[r2SCAN+U shifted to the HSE06 gap] LiV(PO4)F (P-1): absorption threshold for vertical transitions at α = 1 μm⁻¹ = 3.24 eV, calculated absorption edge offset above E_g = 0.14 eV, absorption threshold for vertical transitions at α = 10 μm⁻¹ = 5.28 eV, α_direct at λ = 589 nm = 0.00 per μm, photovoltaic efficiency limit of a 0.5 μm film from direct optical transitions = 2.1 %
[r2SCAN+rVV10 shifted to the HSE06 gap] C10H22Cl2CuN2 (C2): absorption threshold for vertical transitions at α = 1 μm⁻¹ = 3.07 eV, calculated absorption edge offset above E_g = 0.05 eV, absorption threshold for vertical transitions at α = 10 μm⁻¹ = 3.07 eV, α_direct at λ = 589 nm = 0.00 per μm, photovoltaic efficiency limit of a 0.5 μm film from direct optical transitions = 0.8 %
[r2SCAN shifted to the HSE06 gap] LiBaB9O15 (R3c): absorption threshold for vertical transitions at α = 1 μm⁻¹ = 8.07 eV, calculated absorption edge offset above E_g = 0.61 eV, absorption threshold for vertical transitions at α = 10 μm⁻¹ = 8.94 eV, α_direct at λ = 589 nm = 0.00 per μm, photovoltaic efficiency limit of a 0.5 μm film from direct optical transitions = 0.0 %
[r2SCAN shifted to the HSE06 gap] CsK4ReO6 (C2/m): absorption threshold for vertical transitions at α = 1 μm⁻¹ = 3.99 eV, calculated absorption edge offset above E_g = 0.31 eV, absorption threshold for vertical transitions at α = 10 μm⁻¹ = 4.25 eV, α_direct at λ = 589 nm = 0.00 per μm, photovoltaic efficiency limit of a 0.5 μm film from direct optical transitions = 0.0 %
[r2SCAN shifted to the HSE06 gap with spin–orbit coupling] lithium osmium hydride Li4OsH6 (R-3c): absorption threshold for vertical transitions at α = 1 μm⁻¹ = 4.10 eV, calculated absorption edge offset above E_g = 0.37 eV, absorption threshold for vertical transitions at α = 10 μm⁻¹ = 4.70 eV, α_direct at λ = 589 nm = 0.00 per μm, photovoltaic efficiency limit of a 0.5 μm film from direct optical transitions = 0.1 %
[r2SCAN+rVV10 shifted to the HSE06 gap] C9H11Cd2NO13 (P-1): absorption threshold for vertical transitions at α = 1 μm⁻¹ = 4.48 eV, calculated absorption edge offset above E_g = 0.14 eV, absorption threshold for vertical transitions at α = 10 μm⁻¹ = 4.70 eV, α_direct at λ = 589 nm = 0.00 per μm, photovoltaic efficiency limit of a 0.5 μm film from direct optical transitions = 0.0 %
[r2SCAN shifted to the HSE06 gap] BaP2TeO8 (R32): absorption threshold for vertical transitions at α = 1 μm⁻¹ = 4.51 eV, calculated absorption edge offset above E_g = 0.12 eV, absorption threshold for vertical transitions at α = 10 μm⁻¹ = 4.51 eV, α_direct at λ = 589 nm = 0.00 per μm, photovoltaic efficiency limit of a 0.5 μm film from direct optical transitions = 0.0 %
[r2SCAN shifted to the HSE06 gap] cesium gadolinium vanadium oxide Cs3GdV2O8 (P-3m1): absorption threshold for vertical transitions at α = 1 μm⁻¹ = 5.04 eV, calculated absorption edge offset above E_g = 0.15 eV, absorption threshold for vertical transitions at α = 10 μm⁻¹ = 5.26 eV, α_direct at λ = 589 nm = 0.00 per μm, photovoltaic efficiency limit of a 0.5 μm film from direct optical transitions = 0.0 %
[r2SCAN shifted to the HSE06 gap] Ca2(OH)2BrCl (P3m1): absorption threshold for vertical transitions at α = 1 μm⁻¹ = 5.91 eV, calculated absorption edge offset above E_g = 0.11 eV, absorption threshold for vertical transitions at α = 10 μm⁻¹ = 6.96 eV, α_direct at λ = 589 nm = 0.00 per μm, photovoltaic efficiency limit of a 0.5 μm film from direct optical transitions = 0.0 %
[r2SCAN shifted to the HSE06 gap] AgBiSeF2 (Cmcm): absorption threshold for vertical transitions at α = 1 μm⁻¹ = 3.18 eV, calculated absorption edge offset above E_g = 0.53 eV, absorption threshold for vertical transitions at α = 10 μm⁻¹ = 3.52 eV, α_direct at λ = 589 nm = 0.00 per μm, photovoltaic efficiency limit of a 0.5 μm film from direct optical transitions = 2.9 %
[r2SCAN+rVV10 shifted to the HSE06 gap] C11H6AgNO4 (P-1): absorption threshold for vertical transitions at α = 1 μm⁻¹ = 3.47 eV, calculated absorption edge offset above E_g = 0.07 eV, absorption threshold for vertical transitions at α = 10 μm⁻¹ = 3.58 eV, α_direct at λ = 589 nm = 0.00 per μm, photovoltaic efficiency limit of a 0.5 μm film from direct optical transitions = 1.4 %
[r2SCAN shifted to the HSE06 gap] gallium tin fluoride Ga2SnF8 (P-3m1): absorption threshold for vertical transitions at α = 1 μm⁻¹ = 4.07 eV, calculated absorption edge offset above E_g = 0.19 eV, absorption threshold for vertical transitions at α = 10 μm⁻¹ = 4.10 eV, α_direct at λ = 589 nm = 0.00 per μm, photovoltaic efficiency limit of a 0.5 μm film from direct optical transitions = 0.0 %
[r2SCAN shifted to the HSE06 gap with spin–orbit coupling] LuOAt (P4/nmm): absorption threshold for vertical transitions at α = 1 μm⁻¹ = 2.84 eV, calculated absorption edge offset above E_g = 0.12 eV, absorption threshold for vertical transitions at α = 10 μm⁻¹ = 3.87 eV, α_direct at λ = 589 nm = 0.00 per μm, photovoltaic efficiency limit of a 0.5 μm film from direct optical transitions = 6.3 %
[r2SCAN shifted to the HSE06 gap] NaNb3O8 (Pmmn): absorption threshold for vertical transitions at α = 1 μm⁻¹ = 4.57 eV, calculated absorption edge offset above E_g = 0.43 eV, absorption threshold for vertical transitions at α = 10 μm⁻¹ = 4.82 eV, α_direct at λ = 589 nm = 0.00 per μm, photovoltaic efficiency limit of a 0.5 μm film from direct optical transitions = 0.0 %
[r2SCAN shifted to the HSE06 gap] ytterbium beryllium fluoride YbBeF4 (P2_1/c): absorption threshold for vertical transitions at α = 1 μm⁻¹ = 3.50 eV, calculated absorption edge offset above E_g = 0.33 eV, absorption threshold for vertical transitions at α = 10 μm⁻¹ = 5.67 eV, α_direct at λ = 589 nm = 0.00 per μm, photovoltaic efficiency limit of a 0.5 μm film from direct optical transitions = 1.3 %
[r2SCAN shifted to the HSE06 gap] Bi4NbO8Br (Pbcn): absorption threshold for vertical transitions at α = 1 μm⁻¹ = 3.81 eV, calculated absorption edge offset above E_g = 1.02 eV, absorption threshold for vertical transitions at α = 10 μm⁻¹ = 4.51 eV, α_direct at λ = 589 nm = 0.00 per μm, photovoltaic efficiency limit of a 0.5 μm film from direct optical transitions = 2.5 %